Relaxed structures from a DFT study of these cases:
- dicarbonyl(cyclopentadienyl)cobalt adsorbed on a full inhibitor layer of aniline (bound by aniline → C6H6N* + ½ H2; 2.0 per nm²) on bare Co(0001)
- the reaction CoCp(CO)2 → Co(C5H5)(CO)* + CO* (CoCp(CO)2 = dicarbonyl(cyclopentadienyl)cobalt) at a full inhibitor layer of aniline (bound by aniline → C6H6N* + ½ H2; 2.0 per nm²) on bare Co(0001)
- the reaction [C6H5N]H* + CoCp(CO)2 → [C6H5N]Co(CO)2* + CpH (CoCp(CO)2 = dicarbonyl(cyclopentadienyl)cobalt) at a full inhibitor layer of aniline (bound by aniline → C6H6N* + ½ H2; 2.0 per nm²) on bare Co(0001)
- dicarbonyl(cyclopentadienyl)cobalt adsorbed on a full inhibitor layer of aniline (bound by aniline → C6H6N* + ½ H2; 2.0 per nm²), less one molecule per cell, on bare Co(0001)
- the reaction CoCp(CO)2 → Co(C5H5)(CO)* + CO* (CoCp(CO)2 = dicarbonyl(cyclopentadienyl)cobalt) at a full inhibitor layer of aniline (bound by aniline → C6H6N* + ½ H2; 2.0 per nm²), less one molecule per cell, on bare Co(0001)
- the reaction CoCp(CO)2 → Co(CO)2* + C5H5* (CoCp(CO)2 = dicarbonyl(cyclopentadienyl)cobalt) at a full inhibitor layer of aniline (bound by aniline → C6H6N* + ½ H2; 2.0 per nm²), less one molecule per cell, on bare Co(0001)
- the reaction [C6H5N]H* + CoCp(CO)2 → [C6H5N]Co(CO)2* + CpH (CoCp(CO)2 = dicarbonyl(cyclopentadienyl)cobalt) at a full inhibitor layer of aniline (bound by aniline → C6H6N* + ½ H2; 2.0 per nm²), less one molecule per cell, on bare Co(0001)

They can include metastable forms and reference structures, such as a clean host or a free molecule. Learned potentials proposed many of the starting structures, and made any amorphous part.

A slab (C25Co113H23N3O2, net moment 198.9 μB), relaxed in r2SCAN+rVV10 with the first 56 atoms held:
166
Lattice="13.0347 0 0 -6.5174 11.2884 0 0 0 25" pbc="T T F"
Co 3.724 0.537 6
Co 10.242 0.537 6
Co -0.466 1.344 6
Co 6.052 1.344 6
Co 1.862 2.15 6
Co 8.38 2.15 6
Co 4.19 2.957 6
Co 10.707 2.957 6
Co 0 3.763 6
Co 6.517 3.763 6
Co 2.328 4.569 6
Co 8.845 4.569 6
Co -1.862 5.375 6
Co 4.655 5.375 6
Co 0.465 6.182 6
Co 6.983 6.182 6
Co -3.724 6.988 6
Co 2.793 6.988 6
Co -1.397 7.794 6
Co 5.121 7.794 6
Co 0.931 8.601 6
Co 7.448 8.601 6
Co -3.259 9.407 6
Co 3.259 9.407 6
Co -0.931 10.213 6
Co 5.586 10.213 6
Co -5.121 11.02 6
Co 1.397 11.02 6
Co 5.121 0.269 8.001
Co 11.638 0.269 8.001
Co 0.931 1.075 8.001
Co 7.448 1.075 8.001
Co 3.259 1.881 8.001
Co 9.776 1.881 8.001
Co -0.931 2.688 8.001
Co 5.586 2.688 8.001
Co 1.397 3.494 8.001
Co 7.914 3.494 8.001
Co 3.724 4.3 8.001
Co 10.242 4.3 8.001
Co -0.465 5.107 8.001
Co 6.052 5.107 8.001
Co 1.862 5.913 8.001
Co 8.38 5.913 8.001
Co -2.328 6.719 8.001
Co 4.19 6.719 8.001
Co 0 7.526 8.001
Co 6.517 7.526 8.001
Co -4.19 8.332 8.001
Co 2.328 8.332 8.001
Co -1.862 9.138 8.001
Co 4.655 9.138 8.001
Co 0.466 9.945 8.001
Co 6.983 9.945 8.001
Co -3.724 10.751 8.001
Co 2.793 10.751 8.001
Co 10.241 0.571 10.045
Co -0.463 1.364 10.035
Co 6.501 3.76 10.031
Co -1.856 5.36 10.046
Co 5.136 7.798 10.044
Co 1.384 11.029 10.03
Co 3.725 0.536 10.06
Co 6.04 1.354 10.085
Co 8.399 2.131 10.072
Co 1.873 2.158 10.074
Co 4.184 2.955 10.074
Co 10.7 2.966 10.077
Co 0.03 3.773 10.058
Co 2.331 4.571 10.068
Co 8.882 4.579 10.07
Co 4.647 5.38 10.069
Co 0.469 6.211 10.054
Co 7.005 6.185 10.059
Co -3.744 7.004 10.072
Co 2.807 7.028 10.063
Co -1.366 7.797 10.057
Co 0.949 8.585 10.094
Co 7.466 8.634 10.107
Co -3.262 9.383 10.051
Co 3.246 9.414 10.053
Co -0.934 10.228 10.062
Co 5.606 10.222 10.054
Co -5.14 11.016 10.053
Co 11.59 0.295 11.937
Co -0.899 2.7 11.945
Co 7.883 3.52 11.893
Co 1.889 5.949 11.93
Co -2.333 6.706 11.908
Co 4.65 9.181 11.928
Co -3.762 10.724 11.923
Co 2.788 10.801 11.928
Co 0.896 1.098 11.97
Co 7.425 1.054 12.048
Co 3.291 1.86 12.032
Co 5.601 2.7 12.043
Co -0.434 5.098 11.958
Co 6.046 5.122 11.964
Co 4.239 6.737 11.99
Co 6.515 7.531 11.966
Co -1.851 9.136 11.96
Co 0.475 9.958 11.957
Co 5.137 0.261 12.079
Co 9.777 1.952 12.145
Co 1.441 3.44 12.101
Co 3.749 4.264 12.051
Co 10.322 4.335 12.107
Co 8.383 5.884 12.077
Co -0.033 7.536 12.118
Co -4.171 8.289 12.126
Co 2.371 8.392 12.14
Co 6.921 9.969 12.153
N 3.878 0.751 13.614
N 6.646 2.05 13.628
N 2.407 4.321 13.627
C 7.731 2.93 13.864
C 7.479 4.339 13.872
C 1.982 5.646 13.897
C 0.576 5.963 13.884
C 2.905 6.75 13.925
C -3.106 9.632 13.876
C -3.559 10.997 13.894
C -4.983 11.212 13.939
H -2.033 9.468 14.04
H 1.186 0.95 14.114
C 9.076 2.436 14.08
H 6.444 4.642 14.08
C 9.889 4.794 14.134
H -0.104 5.122 14.073
C 8.532 5.29 14.09
H 3.963 6.512 14.102
C 0.107 7.301 14.142
C 10.15 3.386 14.155
C 2.46 8.093 14.174
C 1.061 8.368 14.155
C -3.995 8.539 14.15
C 7.635 8.79 14.181
C 7.14 10.13 14.193
H 4.16 1.329 14.404
H 2.874 3.858 14.402
H 6.341 1.536 14.452
H 9.196 1.453 14.528
H 11.111 3.047 14.527
H -2.383 5.452 14.54
H 6.965 7.994 14.496
H 0.733 9.352 14.469
H -0.87 7.447 14.589
H -3.582 7.638 14.582
H 3.152 8.825 14.571
H 6.156 10.341 14.592
H 8.28 6.183 14.651
H -0.683 10.832 15.064
C -0.61 10.985 16.131
O 4.08 3.554 16.324
H 1.581 11.026 16.512
C 4.856 2.753 16.62
H -2.748 11.203 16.739
C 0.573 11.093 16.892
C -1.706 11.197 17.023
Co 6.015 1.572 17.053
C 7.278 2.739 17.132
O 8.115 3.523 17.207
C 6.725 0.036 18.269
C 5.321 0.079 18.352
H 7.418 0.171 19.085
H 4.734 0.247 19.24

A slab (C25Co113H23N3O2, net moment 199.3 μB), relaxed in r2SCAN+rVV10 with the first 56 atoms held:
166
Lattice="13.0347 0 0 -6.5174 11.2884 0 0 0 25" pbc="T T F"
Co 3.724 0.537 6
Co 10.242 0.537 6
Co -0.466 1.344 6
Co 6.052 1.344 6
Co 1.862 2.15 6
Co 8.38 2.15 6
Co 4.19 2.957 6
Co 10.707 2.957 6
Co 0 3.763 6
Co 6.517 3.763 6
Co 2.328 4.569 6
Co 8.845 4.569 6
Co -1.862 5.375 6
Co 4.655 5.375 6
Co 0.465 6.182 6
Co 6.983 6.182 6
Co -3.724 6.988 6
Co 2.793 6.988 6
Co -1.397 7.794 6
Co 5.121 7.794 6
Co 0.931 8.601 6
Co 7.448 8.601 6
Co -3.259 9.407 6
Co 3.259 9.407 6
Co -0.931 10.213 6
Co 5.586 10.213 6
Co -5.121 11.02 6
Co 1.397 11.02 6
Co 5.121 0.269 8.001
Co 11.638 0.269 8.001
Co 0.931 1.075 8.001
Co 7.448 1.075 8.001
Co 3.259 1.881 8.001
Co 9.776 1.881 8.001
Co -0.931 2.688 8.001
Co 5.586 2.688 8.001
Co 1.397 3.494 8.001
Co 7.914 3.494 8.001
Co 3.724 4.3 8.001
Co 10.242 4.3 8.001
Co -0.465 5.107 8.001
Co 6.052 5.107 8.001
Co 1.862 5.913 8.001
Co 8.38 5.913 8.001
Co -2.328 6.719 8.001
Co 4.19 6.719 8.001
Co 0 7.526 8.001
Co 6.517 7.526 8.001
Co -4.19 8.332 8.001
Co 2.328 8.332 8.001
Co -1.862 9.138 8.001
Co 4.655 9.138 8.001
Co 0.466 9.945 8.001
Co 6.983 9.945 8.001
Co -3.724 10.751 8.001
Co 2.793 10.751 8.001
Co 10.241 0.569 10.036
Co -0.463 1.353 10.035
Co 6.525 3.751 10.048
Co 0.476 6.194 10.018
Co 7.007 6.187 10.022
Co -1.366 7.804 10.031
Co 3.252 9.407 10.045
Co -0.946 10.234 10.044
Co -5.141 11.014 10.047
Co 1.383 11.048 10.025
Co 3.716 0.548 10.058
Co 6.036 1.365 10.102
Co 8.405 2.145 10.088
Co 1.871 2.162 10.093
Co 4.203 2.962 10.087
Co 10.689 2.975 10.117
Co 0.02 3.757 10.055
Co 2.317 4.567 10.089
Co 8.881 4.564 10.061
Co -1.859 5.36 10.051
Co 4.63 5.396 10.063
Co -3.717 7.012 10.058
Co 2.824 7.019 10.132
Co 5.134 7.776 10.066
Co 0.958 8.61 10.057
Co 7.478 8.629 10.099
Co -3.256 9.383 10.051
Co 5.599 10.196 10.054
Co 11.612 0.247 11.911
Co -0.425 5.102 11.928
Co 6.04 5.137 11.9
Co 8.403 5.919 11.938
Co -2.283 6.719 11.919
Co 4.618 9.119 11.939
Co 0.451 9.985 11.92
Co -3.758 10.711 11.91
Co 2.767 10.762 11.908
Co 0.9 1.083 11.971
Co 7.413 1.088 12.03
Co 3.3 1.876 12.049
Co -0.9 2.691 11.963
Co 7.934 3.558 11.96
Co 3.717 4.259 12.022
Co 1.822 5.944 11.959
Co 0.022 7.546 11.967
Co 6.544 7.523 11.954
Co -1.821 9.126 11.97
Co 5.127 0.258 12.066
Co 9.832 1.835 12.136
Co 5.636 2.741 12.104
Co 1.421 3.441 12.146
Co -4.145 8.283 12.138
Co 6.918 9.945 12.135
Co 10.303 4.36 12.162
Co 4.238 6.732 12.172
Co 2.281 8.412 12.165
N 3.835 0.723 13.604
N 6.613 1.997 13.708
N 2.534 4.022 13.72
C 7.886 2.559 13.92
C 2.605 5.408 13.929
C -3.122 9.583 13.895
C -3.581 10.948 13.876
C -5.004 11.166 13.901
C 8.018 3.981 14
C 1.396 6.169 13.985
H 1.178 0.907 14.09
C 9.064 1.733 14.119
C 9.33 4.573 14.127
C 1.465 7.611 14.099
H -2.046 9.423 14.054
C 10.343 2.327 14.212
C 10.487 3.761 14.208
C 3.878 6.071 14.156
C 3.927 7.482 14.242
C 2.717 8.267 14.217
C -4.017 8.495 14.173
C 7.614 8.751 14.182
C 7.116 10.089 14.173
H 7.145 4.55 14.303
H 0.489 5.654 14.288
H 8.922 0.692 14.39
H 4.326 1.085 14.425
H 6.354 1.289 14.39
H 3.098 3.466 14.358
H 0.569 8.132 14.426
H 4.705 5.468 14.514
H 9.389 5.6 14.467
H 6.955 7.947 14.501
H 11.182 1.73 14.554
H -1.623 4.183 14.581
H -3.628 7.581 14.6
H 4.823 7.956 14.626
H 2.751 9.275 14.614
H 6.139 10.306 14.588
H 0.092 10.457 14.913
C -0.028 10.561 15.986
H -1.802 9.288 16.439
H 8.075 0.743 16.553
O 5.643 3.537 16.716
C 5.515 2.397 16.804
C -1.017 9.941 16.79
C 7.265 0.095 16.852
C 3.588 0.845 16.923
O 2.443 0.958 16.916
Co 5.3 0.701 16.964
C -0.808 10.324 18.163
C 0.282 11.209 18.202
H -1.409 10.009 19.001
H 7.196 0.415 19.074

A slab (C18Co112H18N3, net moment 199.3 μB), relaxed in r2SCAN+rVV10 with the first 56 atoms held:
151
Lattice="13.0347 0 0 -6.5174 11.2884 0 0 0 22.5" pbc="T T F"
Co 3.724 0.537 6
Co 10.242 0.537 6
Co -0.466 1.344 6
Co 6.052 1.344 6
Co 1.862 2.15 6
Co 8.38 2.15 6
Co 4.19 2.957 6
Co 10.707 2.957 6
Co 0 3.763 6
Co 6.517 3.763 6
Co 2.328 4.569 6
Co 8.845 4.569 6
Co -1.862 5.375 6
Co 4.655 5.375 6
Co 0.465 6.182 6
Co 6.983 6.182 6
Co -3.724 6.988 6
Co 2.793 6.988 6
Co -1.397 7.794 6
Co 5.121 7.794 6
Co 0.931 8.601 6
Co 7.448 8.601 6
Co -3.259 9.407 6
Co 3.259 9.407 6
Co -0.931 10.213 6
Co 5.586 10.213 6
Co -5.121 11.02 6
Co 1.397 11.02 6
Co 5.121 0.269 8.001
Co 11.638 0.269 8.001
Co 0.931 1.075 8.001
Co 7.448 1.075 8.001
Co 3.259 1.881 8.001
Co 9.776 1.881 8.001
Co -0.931 2.688 8.001
Co 5.586 2.688 8.001
Co 1.397 3.494 8.001
Co 7.914 3.494 8.001
Co 3.724 4.3 8.001
Co 10.242 4.3 8.001
Co -0.465 5.107 8.001
Co 6.052 5.107 8.001
Co 1.862 5.913 8.001
Co 8.38 5.913 8.001
Co -2.328 6.719 8.001
Co 4.19 6.719 8.001
Co 0 7.526 8.001
Co 6.517 7.526 8.001
Co -4.19 8.332 8.001
Co 2.328 8.332 8.001
Co -1.862 9.138 8.001
Co 4.655 9.138 8.001
Co 0.466 9.945 8.001
Co 6.983 9.945 8.001
Co -3.724 10.751 8.001
Co 2.793 10.751 8.001
Co 10.242 0.571 10.038
Co -0.462 1.353 10.035
Co 0.475 6.194 10.018
Co 7.007 6.186 10.023
Co -1.366 7.805 10.031
Co 3.253 9.409 10.044
Co -0.946 10.235 10.045
Co -5.14 11.013 10.049
Co 1.384 11.05 10.027
Co 3.716 0.546 10.06
Co 6.036 1.364 10.101
Co 8.409 2.15 10.088
Co 1.872 2.163 10.089
Co 4.204 2.961 10.09
Co 10.69 2.974 10.118
Co 6.524 3.749 10.051
Co 0.021 3.758 10.055
Co 2.318 4.567 10.088
Co 8.88 4.564 10.061
Co -1.859 5.361 10.05
Co 4.631 5.395 10.064
Co -3.717 7.011 10.058
Co 2.824 7.019 10.128
Co 5.134 7.776 10.065
Co 0.957 8.612 10.056
Co 7.478 8.628 10.099
Co -3.256 9.383 10.053
Co 5.601 10.196 10.054
Co 11.615 0.248 11.911
Co -0.427 5.103 11.927
Co 6.041 5.133 11.901
Co 8.405 5.921 11.939
Co -2.283 6.72 11.919
Co 4.621 9.119 11.937
Co 0.451 9.989 11.92
Co -3.757 10.712 11.918
Co 2.77 10.764 11.909
Co 0.903 1.084 11.969
Co 7.422 1.098 12.02
Co 3.297 1.873 12.046
Co -0.899 2.692 11.962
Co 7.928 3.56 11.965
Co 3.718 4.259 12.023
Co 1.824 5.946 11.956
Co 0.024 7.546 11.964
Co 6.546 7.521 11.954
Co -1.821 9.128 11.971
Co 5.127 0.264 12.073
Co 9.831 1.834 12.144
Co 5.633 2.729 12.113
Co 1.421 3.444 12.145
Co -4.145 8.284 12.138
Co 6.922 9.944 12.134
Co 10.298 4.355 12.155
Co 4.239 6.732 12.168
Co 2.284 8.413 12.152
N 3.851 0.727 13.615
N 6.606 1.967 13.75
N 2.524 4.039 13.72
C 7.877 2.531 13.933
C 2.597 5.427 13.926
C -3.116 9.592 13.904
C -3.574 10.957 13.887
C -4.997 11.177 13.907
C 7.993 3.955 14.001
C 1.392 6.194 13.98
H 1.18 0.918 14.085
C 9.065 1.72 14.133
C 9.297 4.566 14.116
C 3.873 6.084 14.15
C 1.468 7.637 14.088
H -2.044 9.434 14.082
C 10.335 2.334 14.22
C 10.464 3.769 14.204
C 3.932 7.494 14.231
C 2.726 8.285 14.203
C -4.014 8.504 14.171
C 7.617 8.76 14.178
C 7.12 10.099 14.171
H 6.444 1.145 14.326
H 7.116 4.514 14.313
H 0.482 5.685 14.288
H 8.935 0.687 14.436
H 4.26 1.187 14.426
H 3.089 3.488 14.36
H 9.343 5.596 14.448
H 0.578 8.168 14.412
H 4.699 5.477 14.507
H 6.958 7.957 14.496
H 11.181 1.749 14.565
H -1.652 4.205 14.577
H -3.625 7.594 14.608
H 4.829 7.964 14.616
H 2.766 9.295 14.593
H 6.142 10.316 14.583

A slab (C25Co113H23N3O2, net moment 198.8 μB), relaxed in r2SCAN+rVV10 with the first 56 atoms held:
166
Lattice="13.0347 0 0 -6.5174 11.2884 0 0 0 25" pbc="T T F"
Co 3.724 0.537 6
Co 10.242 0.537 6
Co -0.466 1.344 6
Co 6.052 1.344 6
Co 1.862 2.15 6
Co 8.38 2.15 6
Co 4.19 2.957 6
Co 10.707 2.957 6
Co 0 3.763 6
Co 6.517 3.763 6
Co 2.328 4.569 6
Co 8.845 4.569 6
Co -1.862 5.375 6
Co 4.655 5.375 6
Co 0.465 6.182 6
Co 6.983 6.182 6
Co -3.724 6.988 6
Co 2.793 6.988 6
Co -1.397 7.794 6
Co 5.121 7.794 6
Co 0.931 8.601 6
Co 7.448 8.601 6
Co -3.259 9.407 6
Co 3.259 9.407 6
Co -0.931 10.213 6
Co 5.586 10.213 6
Co -5.121 11.02 6
Co 1.397 11.02 6
Co 5.121 0.269 8.001
Co 11.638 0.269 8.001
Co 0.931 1.075 8.001
Co 7.448 1.075 8.001
Co 3.259 1.881 8.001
Co 9.776 1.881 8.001
Co -0.931 2.688 8.001
Co 5.586 2.688 8.001
Co 1.397 3.494 8.001
Co 7.914 3.494 8.001
Co 3.724 4.3 8.001
Co 10.242 4.3 8.001
Co -0.465 5.107 8.001
Co 6.052 5.107 8.001
Co 1.862 5.913 8.001
Co 8.38 5.913 8.001
Co -2.328 6.719 8.001
Co 4.19 6.719 8.001
Co 0 7.526 8.001
Co 6.517 7.526 8.001
Co -4.19 8.332 8.001
Co 2.328 8.332 8.001
Co -1.862 9.138 8.001
Co 4.655 9.138 8.001
Co 0.466 9.945 8.001
Co 6.983 9.945 8.001
Co -3.724 10.751 8.001
Co 2.793 10.751 8.001
Co 3.736 0.549 10.032
Co 8.381 2.136 10.03
Co 4.189 2.959 10.033
Co 6.513 3.78 10.048
Co 7.005 6.177 10.048
Co 2.804 6.994 9.992
Co -1.375 7.786 10.049
Co 5.126 7.799 10.023
Co -3.265 9.401 10.009
Co -0.935 10.233 10.032
Co 10.231 0.52 10.088
Co -0.471 1.337 10.052
Co 6.071 1.33 10.097
Co 1.835 2.143 10.077
Co 10.692 2.966 10.055
Co 0.014 3.792 10.066
Co 2.352 4.569 10.066
Co 8.861 4.613 10.059
Co -1.84 5.352 10.084
Co 4.686 5.358 10.065
Co 0.455 6.186 10.115
Co -3.721 7.012 10.083
Co 0.906 8.612 10.051
Co 7.475 8.626 10.064
Co 3.247 9.434 10.084
Co 5.587 10.2 10.057
Co -5.142 11.029 10.057
Co 1.423 11.039 10.109
Co -0.897 2.691 11.921
Co 7.971 3.475 11.882
Co 1.921 5.956 11.934
Co -2.312 6.712 11.941
Co 4.218 6.678 11.902
Co 6.531 7.53 11.901
Co 2.272 8.303 11.911
Co -1.883 9.133 11.901
Co -3.713 10.741 11.887
Co 11.61 0.273 11.98
Co 3.289 1.882 11.958
Co 9.79 1.866 11.983
Co 5.623 2.703 11.968
Co 1.469 3.467 12.026
Co 4.634 9.077 11.982
Co 6.915 9.945 12.034
Co 0.392 9.987 11.96
Co 5.113 0.301 12.093
Co 0.921 1.037 12.09
Co 3.793 4.257 12.076
Co 10.235 4.289 12.07
Co 6.135 5.121 12.09
Co 8.424 6.003 12.08
Co -0.021 7.572 12.11
Co -4.203 8.408 12.102
Co 7.458 1.096 12.214
Co -0.458 5.088 12.15
Co 2.76 10.683 12.33
N 3.938 0.928 13.617
N 6.56 2.216 13.632
C 1.234 11.061 13.613
N 2.606 4.04 13.682
C 3.726 9.931 13.735
C 2.865 0.054 13.864
C 8.783 3.241 13.853
C 7.356 3.363 13.859
C 1.722 5.11 13.898
C 2.232 6.448 13.927
C -3.376 9.934 13.902
C 1.311 7.556 14.035
O 0.217 10.435 14.016
C 1.512 0.542 14.051
H 9.19 2.248 14.063
C 9.636 4.37 14.072
C 6.736 4.649 14.068
C 9.012 5.666 14.115
C 7.59 5.798 14.134
C -4.431 8.985 14.115
O 4.374 8.959 14.112
C 7.252 9.466 14.111
H -2.345 9.66 14.139
C -6.063 10.863 14.09
C 0.314 4.88 14.158
H 3.275 6.598 14.198
C -0.074 7.328 14.207
H 4.134 1.621 14.336
C -0.559 5.982 14.264
H 1.699 8.529 14.319
H 2.534 3.29 14.362
H 5.985 11.191 14.402
H 1.363 1.505 14.536
H 6.204 1.734 14.454
H 0.01 3.902 14.522
H 5.739 4.682 14.5
H -3.428 6.492 14.482
H 7.157 6.727 14.487
H 6.464 8.809 14.451
H 10.567 4.197 14.601
H -0.687 8.132 14.592
H -1.546 5.833 14.67
H -4.211 8.088 14.678
Co 2.791 11.196 14.675
H 10.797 1.991 16.037
C 10.157 1.139 16.212
H 8.111 2.035 16.224
C 8.738 1.161 16.304
H 5.083 10.728 16.338
C 4.065 11.085 16.372
C 1.775 11.113 16.525
C 2.909 10.271 16.569
H 0.747 10.793 16.589
H 2.905 9.198 16.688

A slab (C18Co112H18N3, net moment 199.9 μB), relaxed in r2SCAN+rVV10 with the first 56 atoms held:
151
Lattice="13.0347 0 0 -6.5174 11.2884 0 0 0 22.5" pbc="T T F"
Co 3.724 0.537 6
Co 10.242 0.537 6
Co -0.466 1.344 6
Co 6.052 1.344 6
Co 1.862 2.15 6
Co 8.38 2.15 6
Co 4.19 2.957 6
Co 10.707 2.957 6
Co 0 3.763 6
Co 6.517 3.763 6
Co 2.328 4.569 6
Co 8.845 4.569 6
Co -1.862 5.375 6
Co 4.655 5.375 6
Co 0.465 6.182 6
Co 6.983 6.182 6
Co -3.724 6.988 6
Co 2.793 6.988 6
Co -1.397 7.794 6
Co 5.121 7.794 6
Co 0.931 8.601 6
Co 7.448 8.601 6
Co -3.259 9.407 6
Co 3.259 9.407 6
Co -0.931 10.213 6
Co 5.586 10.213 6
Co -5.121 11.02 6
Co 1.397 11.02 6
Co 5.121 0.269 8.001
Co 11.638 0.269 8.001
Co 0.931 1.075 8.001
Co 7.448 1.075 8.001
Co 3.259 1.881 8.001
Co 9.776 1.881 8.001
Co -0.931 2.688 8.001
Co 5.586 2.688 8.001
Co 1.397 3.494 8.001
Co 7.914 3.494 8.001
Co 3.724 4.3 8.001
Co 10.242 4.3 8.001
Co -0.465 5.107 8.001
Co 6.052 5.107 8.001
Co 1.862 5.913 8.001
Co 8.38 5.913 8.001
Co -2.328 6.719 8.001
Co 4.19 6.719 8.001
Co 0 7.526 8.001
Co 6.517 7.526 8.001
Co -4.19 8.332 8.001
Co 2.328 8.332 8.001
Co -1.862 9.138 8.001
Co 4.655 9.138 8.001
Co 0.466 9.945 8.001
Co 6.983 9.945 8.001
Co -3.724 10.751 8.001
Co 2.793 10.751 8.001
Co -0.451 1.351 10.038
Co 8.387 2.172 10.045
Co 10.717 2.952 10.028
Co 4.659 5.371 10.033
Co 2.802 7.003 10.024
Co -3.258 9.403 10.044
Co 3.258 9.412 10.042
Co 5.593 10.231 10.04
Co -5.105 11.024 10.038
Co 1.406 11.028 10.026
Co 3.733 0.543 10.107
Co 10.247 0.54 10.051
Co 6.035 1.354 10.084
Co 1.886 2.163 10.058
Co 4.194 2.971 10.123
Co 0.027 3.787 10.074
Co 6.515 3.759 10.082
Co 2.348 4.591 10.096
Co 8.833 4.59 10.068
Co -1.83 5.365 10.054
Co 0.447 6.192 10.126
Co 7.015 6.207 10.12
Co -3.703 6.975 10.066
Co -1.37 7.807 10.057
Co 5.153 7.808 10.052
Co 0.92 8.599 10.064
Co 7.448 8.595 10.067
Co -0.935 10.241 10.057
Co 7.488 1.043 11.925
Co 0.925 1.069 11.94
Co 10.244 4.266 11.923
Co 5.991 5.147 11.95
Co -2.269 6.703 11.937
Co 4.201 6.756 11.909
Co -1.867 9.142 11.948
Co 6.963 9.955 11.947
Co 11.635 0.272 11.979
Co 9.799 1.876 11.959
Co -0.916 2.672 11.951
Co 7.925 3.45 12.033
Co 1.457 3.45 12.021
Co 1.891 5.996 11.973
Co -4.195 8.295 11.961
Co 2.319 8.364 11.965
Co 4.637 9.186 11.952
Co 0.455 9.988 11.95
Co -3.776 10.689 11.985
Co 2.8 10.761 11.979
Co 5.137 0.262 12.107
Co 3.299 1.85 12.079
Co 5.657 2.664 12.093
Co 3.732 4.273 12.149
Co -0.494 5.062 12.13
Co 8.459 5.901 12.134
Co -0.005 7.61 12.147
Co 6.49 7.583 12.136
N 4.12 1.032 13.701
N 2.461 4.025 13.732
N 6.703 3.222 13.75
C 6.853 4.603 13.937
C 1.508 5.037 13.936
C 5.683 5.422 14
C 1.939 6.398 14.02
C 0.106 4.724 14.131
C 8.16 5.208 14.126
C 5.827 6.861 14.103
C 0.958 7.458 14.127
H 4.83 1.575 14.192
C -0.845 5.769 14.195
C 8.283 6.617 14.194
C -0.425 7.152 14.186
C 7.11 7.456 14.169
H 1.524 0.927 14.322
H 7.365 2.669 14.29
H 4.765 4.948 14.335
H 2.382 3.23 14.36
H 2.951 6.585 14.359
H -0.156 3.723 14.459
H 8.966 4.567 14.469
H 4.978 7.44 14.453
H -1.119 7.901 14.55
H 1.296 8.431 14.47
H 7.207 8.469 14.536
C 3.501 0.128 14.601
H -1.844 5.542 14.553
H -3.832 7.056 14.568
C 2.118 0.162 14.82
H -1.182 10.444 15.135
C -2.253 10.475 15.311
C -5.003 10.563 15.707
H -6.075 10.616 15.858
C -2.857 9.6 16.2
C -4.238 9.634 16.399
H -2.25 8.883 16.742
H -4.707 8.945 17.09
